According to DFT-r2SCAN, orthorhombic Sr2GaRhO5 [Cmc2_1, #36] has a rigidity modulus of 58.7 GPa, a Young's modulus of elasticity of 149 GPa, a Poisson's coefficient ν of 0.27, a volumetric mass density of 6.17 g/cc, a bulk modulus of 97.9 GPa and an elastic anisotropy index Aᵁ of 0.84. According to DFT-r2SCAN, tetragonal Ti2MnIr2CuAl2 [P-4m2, #115] has a rigidity modulus of 109 GPa, a Young's modulus of elasticity of 280 GPa, a Poisson's coefficient ν of 0.28, a volumetric mass density of 9.98 g/cc, a bulk modulus of 211 GPa and an elastic anisotropy index Aᵁ of 0.25. At the DFT-r2SCAN level, tetragonal ScTa2Ir9 [P4/mmm, #123] shows a rigidity modulus of 192 GPa, a Young's modulus of elasticity of 478 GPa, a Poisson's coefficient ν of 0.25, a volumetric mass density of 19.9 g/cc, a bulk modulus of 316 GPa and an elastic anisotropy index Aᵁ of 0.41. According to DFT-r2SCAN, hexagonal CaNb3Se6 [P6_3/mcm, #193] has a rigidity modulus of 37.0 GPa, a Young's modulus of elasticity of 91.5 GPa, a Poisson's coefficient ν of 0.24, a volumetric mass density of 5.55 g/cc, a bulk modulus of 55.2 GPa and an elastic anisotropy index Aᵁ of 0.57. According to r2SCAN+rVV10, monoclinic Mn2PtSe6 [C2/m, #12] has a rigidity modulus of 19.2 GPa, a Young's modulus of elasticity of 48.9 GPa, a Poisson's coefficient ν of 0.27, a volumetric mass density of 6.51 g/cc, a bulk modulus of 29.4 GPa and an elastic anisotropy index Aᵁ of 5.0. According to r2SCAN+rVV10, triclinic C12H24Cl2CuN4O18Sr2 [P-1, #2] has a rigidity modulus of 9.8 GPa, a Young's modulus of elasticity of 25.7 GPa, a Poisson's coefficient ν of 0.31, a volumetric mass density of 2.15 g/cc, a bulk modulus of 20.9 GPa and an elastic anisotropy index Aᵁ of 1.4. At the DFT-r2SCAN level, NiAlGe [F-43m] shows a rigidity modulus of 59.2 GPa, a Young's modulus of elasticity of 155 GPa, a Poisson's coefficient ν of 0.31, a volumetric mass density of 6.02 g/cc, a bulk modulus of 137 GPa and an elastic anisotropy index Aᵁ of 0.17. At the DFT-r2SCAN level, tetragonal YPd7Si2 [I4/mmm, #139] shows a rigidity modulus of 51.7 GPa, a Young's modulus of elasticity of 140 GPa, a Poisson's coefficient ν of 0.35, a volumetric mass density of 9.21 g/cc, a bulk modulus of 158 GPa and an elastic anisotropy index Aᵁ of 0.88.